Computed values

crystal  space group  case  method  remark  result
gaseous InMe(OH2)  -  name: aqua(methyl)indium  binary-encounter-Bethe (BEB) theory on G0W0 levels//ωB97X-D3(BJ)  not checked against measurements  electron energy at the peak of the ionization cross section 72 eV
rutile TiO2  P42/mnm  Ni on Ti's site, net spin 0 μB at charge 0 and 1 μB at charge -1  DD-r2SCAN + one-dimensional multiphonon theory with HSE06 coupling  the same atoms are lower as another defect; the spin is unsure; a lower electronic state was found; depends on the cell's size; from an extrapolated curve; such values missed their lab check badly, and real capture can be far faster  direct multiphonon capture cross-section at 300 K (electron capture at charge 0) 5.4e-24 cm²
NbOI2-type monolayer NbOClBr oriented with Cl above and Br below  -  optimized after seeding polar displacements  r²SCAN  not checked against measurements  lattice constant along the metal-oxygen chain axis 3.883 Å; lattice constant along the halogen-bridged axis 6.880 Å; thickness between its outer atomic planes 4.05 Å; metal dimerization (long minus short metal-metal distance across the halogen bridges) 0.928 Å; in-plane 2D polarization 151 pC/m; electrostatic potential step (vacuum above minus below) -0.438 V
β-PbF2(111)  -  reaction Pb* + TMEDA(g) → Pb(TMEDA)* (TMEDA = tetramethylethylenediamine) at a top Pb atom (originally bonded to 7 F), 1.35 nm² cell  r2SCAN+rVV10  not checked against measurements  reaction energy of the ligand's uptake -1.14 eV
clean W(110) surface  -  band of the C-O stretch of O bonded to C and W (one mode per cell) at the reacting site after the step Mo(CO)6 → Mo(CO)5* + CO*, cell area 1.1 nm²  rev-vdW-DF2  the product may have lower forms  mean length of the stretching bonds 1.314 Å
freestanding ZrO2 membrane with (100) faces and 6 cation layers, derived from the cubic Fm-3m polymorph  -  1 H2O adsorbed on each surface per 26 Å² cell  LDA on r2SCAN+rVV10 geometries  not checked against measurements  energy of the crystal that it was cut from relative to the bulk monoclinic (P21/c) phase 94.9 meV per cation
amorphous In-Ga-Zn-O (In:Ga:Zn = 3:1:2)  -  O atom (bonded to 1 In, 1 Ga and 1 Zn; 3.06 Å from the defect) at an O vacancy with one H 2.1 Å away (charge -1; as H on metal; the missing O was bonded to 3 In; the metals nearest to the vacant site are In at 1.8 Å, In at 2.1 Å, In at 2.5 Å, In at 3.7 Å and In at 3.7 Å)  r²SCAN  not checked against measurements; a learned potential made the glass; the structure isn't a minimum in HSE06; it may ionize in a larger cell; metals trap two of the electrons, and in HSE06 such forms are almost never as stable as charge +1; without the cell's charged background, about 0.2 eV higher per unit of positive charge; with the core hole its sign may differ  initial-state O 1s binding-energy shift (relative to its element's mean in the defect-free film) -0.07 eV; initial-state O 1s binding-energy shift (relative to the same atom without the defect) -0.09 eV
amorphous Si3N4 with 4.3 NH2/nm² and 4.3 NH/nm²  -  band of the antisymmetric N-H stretch of weakly hydrogen-bonded NH2 bonded to Si (mixed with the symmetric N-H stretch of hydrogen-bonded NH2 bonded to Si; one mode per cell) at the reacting site before the step N-H* + SiMe3(NMe2) → N-SiMe3* + HNMe2, cell area 1.2 nm²  r2SCAN+rVV10  not checked against measurements; one small patch, and a learned potential made the glass  infrared intensity (per cell, field normal to the surface) 2.8 km/mol
amorphous In-Ga-O with In:Ga = 1:2  -  O atom (bonded to 1 In and 2 Ga; 2.95 Å from the defect) (the higher in coupling of 2 such) at an O vacancy holding one H (charge +1; as H on metal; the missing O was bonded to 2 In and 1 Ga; nearest metals Ga at 1.9 Å, In at 2.7 Å, Ga at 3.0 Å, Ga at 3.2 Å and In at 3.2 Å)  r²SCAN  such values missed their lab check; a learned potential made the glass  quadrupole coupling C_Q of ¹⁷O 5.69 MHz; field-gradient asymmetry η 0.15
InAlP2  P-4m2  Bi on Al's site  DD-RSH-CAM  -  highest stable charge 2 e
zinc-blende Si0.5Ge0.5  F-43m  point defect Ta_{Si}, an ordered alloy, charge -1, spin 1, about Td symmetry, nucleus: Ge with 3 Si at 2.39 Å and 1 Ta at 2.52 Å, 2.52 Å from the atom with the most spin, mean of 4 alike  PBEsol on HSE06 geometries  -  net spin on the atom (in its Voronoi cell) 0.051 electrons
β-gallium sesquioxide  -  point defect W_{Ga}, charge 0, spin 3/2, on the Ga site with 6 O at a mean 2.00 Å, about Cs symmetry, nucleus: Ga with 6 O at 1.93 to 2.09 Å, 3.13 Å from the atom with the most spin, mean of 2 alike  r2SCAN on HSE06 geometries  the isotropic part lacks core polarization; in a test radical the isotropic part was over 25% off the all-electron value  isotropic ⁶⁹Ga hyperfine coupling a 77.0 MHz; axial ⁶⁹Ga hyperfine coupling b (A∥ = a + 2b) 0.75 MHz
amorphous SiO2 with 1.4 free OH per nm²  -  etch step (*O)3Si(OH) + H2O(g) + H2O(g) → (*O)2Si(OH)2 + *OH + H2O(g) (H2O breaking the Si-O back bond, with a second H2O as the proton's relay), at the Si that starts bonded to O at 1.62, O at 1.64, O at 1.64 and O at 1.66 Å, whose 1.66 Å bond breaks, 1.45 nm² cell  RPBE//r2SCAN+rVV10  not checked against measurements; one patch of a glass that a learned potential made; one site of one small amorphous model; the surface is metastable, as it has a lower form  co-adsorption energy of both molecules before reaction (negative if bound) -0.94 eV; reaction energy (from the separated reactants to the separated products) -1.23 eV; reaction energy (from the separated reactants to the adsorbed products, before desorption) -1.33 eV; desorption energy of the gaseous product 0.10 eV
reactant complex of the gas-phase oxidative addition Ir(Me-amd)(CO)2 + CH3CH2I → Ir(Me-amd)(C2H5)I(CO)2  -  singlet; Me-amd: N,N'-dimethylacetamidinate  PBE0-D3(BJ)//ωB97X-D3(BJ)  not checked against measurements  enthalpy at 298 K relative to the separated reactants -26.7 kJ/mol
the reaction Si2H6* + Cl* → SiH3SiH2* + HCl* on Ni/Si-terminated NiSi(111) precovered with 6.9 Cl per nm²  -  1.16 nm² cell  RPBE//rev-vdW-DF2  not checked against measurements; the layer rearranges into a higher form than its reference, and a lower one may exist  reaction energy (each species adsorbed separately) 0.07 eV
N_O-F complex near the a-HfO2/a-In2O3 interface  -  depth in a-In2O3 = 2.3 Å, relative to interface 1  HISS  one site in one model; includes a wider rearrangement of the stack; an unsure charge correction; its depth differs with its charge; not checked against measurements  passivation reaction energy (negative if exothermic) exchanging atoms with F2 molecules (Fermi level at mid-gap of amorphous In2O3) -3.52 eV; passivation reaction energy (negative if exothermic) from HF, releasing 1/2 H2 (Fermi level at mid-gap of amorphous In2O3) -0.47 eV
gaseous Ni(NH2)  -  name: amidonickel  G0W0@ωB97X-D3(BJ)//ωB97X-D3(BJ)  not checked against measurements  binding energy of occupied level 7 (counted from the highest, with levels of like energy grouped) 9.2 eV; binding energy of occupied level 8 (counted from the highest, with levels of like energy grouped) 11.1 eV; binding energy of occupied level 9 (counted from the highest, with levels of like energy grouped) 12.6 eV; binding energy of occupied level 10 (counted from the highest, with levels of like energy grouped) 12.8 eV; binding energy of occupied level 11 (counted from the highest, with levels of like energy grouped) 15.3 eV; binding energy of occupied level 12 (counted from the highest, with levels of like energy grouped) 24.8 eV
the reaction Al(CH3)2Cl* → Al(CH3)2* + Cl* on Al/Ni-terminated NiAl(110) precovered with 3.0 Me-amd per nm²  -  1.64 nm² cell, Me-amd: N,N'-dimethylacetamidinate  rev-vdW-DF2  -  Al-Cl distance in the transition state (breaking bond) 2.54 Å; magnitude of the transition state's imaginary frequency (rigid slab) 37 cm-1; net Bader charge on the adsorbate in the transition state -0.33 e; zero-point correction to the forward barrier 0.02 eV
zinc-blende gallium monophosphide  -  point defect Rh_{Ga}, spin-polarized, total moment 2 μB at charge state 0 and 3 μB at charge state -1, not the lowest-energy structure but a metastable one at charge state 0  HISS  -  mass-weighted displacement ΔQ between the charge states (0/-1) 1.94 amu^½ Å; largest displacement of an atom between the charge states (0/-1) 0.13 Å
amorphous In-Ga-Zn-O (In:Ga:Zn = 1:3:6)  -  Zn atom (bonded to 4 O; 3.55 Å from the defect) at an O vacancy (charge 0; the missing O was bonded to 2 Ga and 2 Zn; nearest metals Ga at 1.5 Å, Zn at 1.6 Å, Zn at 2.3 Å, Ga at 2.7 Å and Ga at 3.5 Å)  HSE06 on r2SCAN geometries  such values missed their lab check; a learned potential made the glass; the sign means little, as η is near 1  quadrupole coupling C_Q of ⁶⁷Zn -16.4 MHz
Co (cobalt metal)  P63/mmc  B atoms dispersed at random in the lattice interstices, 12.0 defects per 100 lattice sites, initialized ferromagnetically, no phonons, orientationally averaged, Mott two-current model without spin mixing  LDA + Kubo-Greenwood on PBEsol geometries  not checked against measurements; spin mixing could raise it; functionals differ widely on it; from only two cells; many defects may have changed form on relaxing; a cell changed shape, which a film might not allow  residual resistivity 44.4 μΩ cm; residual resistivity per defect concentration 3.7 μΩ cm per % of sites
amorphous In-Zn-O with In:Zn = 1:2  -  O atom (neighbours Zn at 1.92 Å (which has 4 O), Zn at 1.97 Å (4 O), Zn at 1.99 Å (4 O), In at 2.22 Å (6 O); 3.55 Å from the defect) at an O vacancy (charge 0; the missing O was bonded to 4 Zn; nearest metals Zn at 1.6 Å, Zn at 1.7 Å, Zn at 1.8 Å, Zn at 2.4 Å and Zn at 3.4 Å), smeared by 1 eV, energy axis anchored to the peak position measured for ZnO  LAK with a full core hole on r2SCAN geometries  not checked against measurements; a learned potential made the glass  peak cross-section of the O K-edge absorption (1st of 3 peaks) 0.99 Mb; peak cross-section of the O K-edge absorption (2nd of 3 peaks) 0.83 Mb; peak cross-section of the O K-edge absorption (3rd of 3 peaks) 0.73 Mb
clean Mo(110) surface  -  band of the symmetric Mo-C stretch of CH3 bonded to three Mo (mixed with the rock of CH3 bonded to three Mo; one mode per cell) at the reacting site after the step GaMe3 → GaMe2* + Me*, cell area 1.1 nm²  r2SCAN+rVV10  not checked against measurements; the product may have lower forms  infrared intensity (per cell, field normal to the surface) 0.1 km/mol
monolayer α-In2Se3-type Al2SSe2 whose planes run Se, Al, S, Al, Se from the bottom  -  in a form with sixfold metals and the middle anion centred (AbCaB), on its own relaxed lattice  GGA-PBEsol  not checked against measurements  energy relative to the polar form 203.38 meV per 5-atom cell